Simulation summary

[r²SCAN+rVV10] isolated Al adatom on Ag(111) under 1.5% biaxial tensile strain: energy change for site exchange with a surface atom = -0.298 eV